Simulation summary

We ran DFT-PBEsol on a (110)-oriented Co₂FeAl surface (Fm-3m) (film thickness 4.0 Å) and found that its electron work function is 4.8 eV.